Calculated properties

Calculations on MgHf3N4 (Pm-3m) with Meep, on r²SCAN yield a wire-grid polarizer extinction ratio at 365 nm of 1.1 dB and a wire-grid transmittance T at λ = 365 nm of 92 %.

With the Boltzmann equation for a metal (r²SCAN, scaled by Ziman's formula, with PBEsol's spin-orbit correction), we obtain for Ba3BiO (Pm-3m) a phonon contribution to the electrical resistivity at 77 K (Ziman formula) of 9.42 uOhm cm.

Calculations on Ag5InSn (C2/c) with DFT-r2SCAN yield a ΔH_f of 0.01 eV/atom.

Calculations on AlHF2 (C2/c) with DFT-r2SCAN yield a ΔH_f of -2.57 eV/atom.

Calculations on Cs3TaTe2S2 (Pnma) with r²SCAN+rVV10 yield a ΔH_f of -1.26 eV/atom.

With r²SCAN+rVV10, we obtain for GaIn₁₅Zn₄O₄N₁₆(11̄0) (P1, triclinic) a surface energy per unit area of 1.48 J/m².

With r²SCAN+U, we obtain for gaudefroyite (Ca₄Mn₃O₁₅B₃C) a net spin moment of 0.46 μ_B/atom.

With DFT-r2SCAN, we obtain for ZnBe3Te4 (P-43m) a ΔH_f of -0.47 eV/atom.

With DFT-HSE06, we obtain for Ga₂MgSi₂As₄ (C2/m, monoclinic) a theoretical bandgap energy of 0.71 eV.

Calculations on BaGe₄O₉ (P321, trigonal) with DFT-HSE06 yield a κ-weighted median phonon MFP (HSE06, BTE, 300 K) of 14.8 nm and a relative contribution of four-phonon processes to the scattering of heat-carrying modes at 300 K, from the Boltzmann transport equation with HSE06 of 10.1 %.

With DFT-r2SCAN, we obtain for PbSc2Te3Se (R3m) a mean atomic volume of 30.9 Å^3/atom.

With DFT-PBEsol, we obtain for InPt₃Ca₂(011̄2) (R3̄m, rhombohedral) a surface energy per unit area of 1.17 J/m².

With DFT-r2SCAN, we obtain for ordered MgSe₀.₇₅S₀.₂₅(111) (P4̄3m, cubic) a surface energy per unit area of 0.67 J/m².

With DFT-r2SCAN, we obtain for the (131) surface of LiLuTaN3 (C2) a surface energy per unit area of 1.16 J/m².

Calculations on TiSeS₂ (P2₁/m, monoclinic) (carriers: electrons) with HSE06 with spin-orbit coupling where it matters, over all directions yield a conduction-band effective mass of 0.42 m₀.

Calculations on Be₄Si (I4/m, tetragonal) with DFT-r2SCAN yield a √⟨v_F²⟩ of 11.58 10⁵ m/s, an ω_p,a of 10.18 eV, a plasma frequency ω_p along b of 10.18 eV and a plasma energy along the c direction of 10.78 eV.

Calculations on CoZrGe(201) (Pnma, orthorhombic) with DFT-r2SCAN yield a work function φ of 3.85 eV.

With DFT-r2SCAN, we obtain for Pd₆ZrSc(110) (Fm3̄m, cubic) a surface energy per unit area of 1.95 J/m².

Calculations on Sc₃SiN₂ (P6₃/mmc, hexagonal) with r²SCAN, from the optical spectrum yield a free-carrier plasma energy of 3.60 eV.

Calculations on AlIn₃Ho₅ (P6₃/mcm, hexagonal) (wavelength: 633, thickness: 10) with DFT-PBEsol yield an average C_abs/V of a small sphere in water (λ = 400–700 nm) of 22.8 μm² per μm³, an average C_abs/V of a small sphere in water (λ = 700–1350 nm) of 4.9 μm² per μm³ and an imaginary part of the interband dielectric function averaged over 800–2500 nm of 47.6.

Calculations on YCaO₂F (R3m, rhombohedral) with DFT-r2SCAN yield a net spin moment of 0.00 μ_B/atom.

With DD-RSH-CAM with spin-orbit coupling, we obtain for B6As (R-3m) a theoretical bandgap energy of 3.53 eV. Experiment gives it a band gap of 3.47 eV.

Calculations on WSb₂O₆ (Pc, monoclinic) with a switching path (energies and Berry phases in r²SCAN) yield an ideal switching field of 6.0 MV/cm.

Calculations on Rb2In2TeS3 (C2/c) with Meep, on r²SCAN+rVV10 with the gap of HSE06 yield a wire-grid polarizer extinction ratio at 193 nm of 30.7 dB and a wire-grid transmittance T at λ = 193 nm of 27 %.

Calculations on Zn₈Hg₉Ca₂ (R3̄m, rhombohedral) with DFT-r2SCAN yield a ΔH_f of -0.09 eV/atom.

Calculations on CuNbHf (P4/nmm, tetragonal) with DFT-r2SCAN yield a mean atomic volume of 17.1 Å^3/atom.

With r²SCANh, we obtain for TlScZr3Ti4O16 (P1) (remark: without LO-TO splitting) a highest-frequency Γ mode without LO–TO splitting of 800 cm⁻¹.

Calculations on Nb2MoSe (P4/nmm) with DFT-r2SCAN yield an electrical resistivity due to phonon scattering at 300 K in the direction of highest conductivity, calculated with r²SCAN of 58.12 uOhm cm, a resistivity ratio of the least conductive to the most conductive direction at the r2SCAN level of 5.61, a ρ_ph(77 K) from Ziman's formula with r2SCAN of 12.55 uOhm cm, a temperature coefficient of the phonon-limited resistivity at 300 K in r2SCAN of 0.362 % per K, a τ_Drude (300 K, r2SCAN) of 6.8 fs and a ħω_p (r²SCAN) of 3.01 eV.

With linear response in r²SCAN, we obtain for Ba3SrSi8 (P-3m1) (spin-orbit: if heavy) a λ_e-ph of 0.28.

With DFT-r2SCAN, we obtain for NbScSe₂ (P6̄m2, hexagonal) a bulk elastic modulus of 117 GPa.

Calculations on ZnAl2SnSb4 (I-42m) (temperature: 600, bands: hse06, carriers: holes, doping: 19) with AMSET without the carriers' screening of phonons (r²SCAN's bands fitted to HSE06's, with spin-orbit coupling) yield a p-type carrier mobility at 600 K computed with AMSET of 239 cm2/V·s, a μ_h (AMSET, 600 K, second-best axis) of 242 cm2/V·s, a polar optical phonon (POP) fraction of intrinsic hole scattering at 600 K of 80 %, a polar optical phonon scattering rate of holes in the pure crystal at 600 K of 15.7 per ps, an AMSET-calculated mobility at 600 K for a hole concentration of 10¹⁹ cm⁻³ of 144 cm2/V·s and a hole conductivity σ_p from AMSET (10¹⁹ holes/cm³, 600 K) of 230 S/cm.

Calculations on MgTe (Fm3̄m, cubic) (element: Te) with PBEsol, harmonic yield a lowest non-acoustic phonon frequency at Γ using the PBEsol functional (negative values denote imaginary modes) of 156 cm⁻¹, a highest zone-centre vibrational frequency in PBEsol neglecting LO–TO splitting of 156 cm⁻¹, a lowest phonon frequency at cell-doubling q-points (PBEsol, negative if imaginary) of 39 cm⁻¹, a PBEsol frequency of the most unstable phonon mode (negative, or 0 if no mode is unstable) of 0 cm⁻¹, a maximum phonon frequency (PBEsol) of 281 cm⁻¹ and an average phonon frequency (PBEsol) of 130 cm⁻¹. Experiment gives MgTe (phase not stated) a zone-centre TO phonon of 235 cm⁻¹ (300 K, Raman spectroscopy).